Computed values

r²SCAN+rVV10 predicts that tetragonal OsOCl3 (space group P42/mnm) has an Os 5d orbital occupancy per atom of 5.7, a mean energy of the filled osmium 5d states measured from the valence band edge of -4.26 eV, an O 2p orbital occupancy per atom of 4.7, a mean energy of the filled oxygen 2p states measured from the valence band edge of -4.85 eV, a Cl 3p orbital occupancy per atom of 5.2 and a mean energy of the filled chlorine 3p states measured from the valence band edge of -3.11 eV.

r²SCAN+rVV10 predicts that rucklidgeite (PbBi2Te4) (space group R-3m) has an electron effective mass in the ab plane of 0.15 mₑ and an electron effective mass along [001] of 0.71 mₑ.

r²SCAN+rVV10 predicts that the Mössbauer signal from 151Eu nuclei in rock salt europium(II) telluride (space group Fm-3m) has a Eu isomer shift relative to EuF3 of -11.9 mm/s and a Eu quadrupole coupling constant of 0.00 mm/s.

DFT (r2SCAN) predicts that rhombohedral SrCa3(CO3)4 (space group R32) has an electron effective mass m* of 1.50 mₑ.

DFT (r2SCAN) predicts that Ag2MnAlS4 (space group I-4) has a stiffness matrix element C11 of 76.8 GPa, a stiffness matrix element C12 of 63.6 GPa, a stiffness matrix element C13 of 58.7 GPa, a stiffness matrix element C33 of 77.3 GPa, a stiffness matrix element C44 of 18.2 GPa and a stiffness matrix element C66 of 21.9 GPa.

r²SCAN+rVV10 gives monoclinic K3DyAs2S8 (space group C2/c) an As–S nearest-neighbor distance of 2.13 Å, a Dy–S nearest-neighbor distance of 2.76 Å and a K–S nearest-neighbor distance of 3.12 Å.

r²SCAN+U+rVV10 shifted to the HSE06 gap gives trigonal NiS2O6F2 (space group P-3) a direct absorption onset at α = 1 μm⁻¹ of 6.14 eV, a theoretical absorption edge offset above E_g of 0.22 eV, a direct absorption onset at α = 10 μm⁻¹ of 6.24 eV, a coefficient of direct absorption for 589 nm light of 0.00 per μm and an ideal solar cell efficiency for a 0.5 μm thick absorber with direct absorption only of 0.0 %.

DFT (r2SCAN) gives monoclinic Sc6GeAs2Se3 (space group C2/m) an absorption cross section per unit volume of a small sphere in water from 400 to 700 nm of 14 μm²/μm³ and an absorption cross section per unit volume of a small sphere in water from 700 to 1350 nm of 10 μm²/μm³.